r2SCAN meta-GGA gives Sr2Pt3GaSn4 (space group P-4m2) a DOS at the Fermi level of 0.39 per eV per atom.
r²SCAN+rVV10 predicts that C₈H₈B₂F₄ (space group P2₁/c, No. 14) has a bulk modulus B0 of 13 GPa.
r2SCAN meta-GGA gives Y₂Fe₁₅Co₂ (space group R3̄m, No. 166) a local magnetic moment on Y of -0.37 μ_B and a local magnetic moment on Co of 2.05 μ_B.
r2SCAN meta-GGA gives YAgS2 (space group Pnma) an electron effective mass mn* (density of states) of 2.3 m_0, an effective density of states at the conduction band edge at 300 K of 8.7e+19 cm⁻³, an energy difference between the first and second conduction bands of 0.00 eV, an effective mass (holes) of 0.92 m_0, a mh* (DOS) of 0.93 m_0 and a valence-band effective DOS at 300 K of 2.2e+19 cm⁻³.
r2SCAN meta-GGA predicts that La₃CuAu₂In₃ (space group P6̄2m, No. 189) has a maximum ρλ over the transport axes of 40.9 ×10⁻¹⁶ Ω m².
r2SCAN meta-GGA gives Eu3GdV4O16 (space group C222) an average partial charge on europium by Bader partitioning of 2.21 e, an average partial charge on gadolinium by Bader partitioning of 2.25 e, an average partial charge on vanadium by Bader partitioning of 2.26 e and an average partial charge on oxygen by Bader partitioning of -1.12 e.
r2SCAN meta-GGA gives Ba₃Sr₂Mg₃ (space group Immm, No. 71) a cell volume per atom of 46.0 Å^3/atom.
r2SCAN meta-GGA gives RhPt2Ag (space group R-3m) a NN Rh–Pt separation of 2.74 Å and a NN Ag–Ag separation of 2.76 Å.
r2SCAN meta-GGA predicts that Yb₈Si₁₁ (space group Imm2, No. 44) has a 44 component of the elastic stiffness tensor in Voigt notation of 45.4 GPa, a 55 component of the elastic stiffness tensor in Voigt notation of 52.6 GPa and a 66 component of the elastic stiffness tensor in Voigt notation of 71.0 GPa.
r2SCAN meta-GGA gives YSc₂Fe (space group P2₁/m, No. 11) a DOS at the Fermi level of 0.77 per eV per atom.
r2SCAN meta-GGA predicts that NbFeGa (space group P-62m) has a shear modulus of elasticity of 82.0 GPa, an elastic modulus (E) of 207 GPa, a Poisson ratio of 0.26, a density of 8.34 g/cc, a B of 146 GPa and an elastic anisotropy index Aᵁ of 0.20.
r2SCAN meta-GGA gives SrPdAuSn₂ (space group P4/nmm, No. 129) a NN Pd–Sn separation of 2.63 Å, a NN Au–Sn separation of 2.78 Å and a NN Sr–Sn separation of 3.54 Å.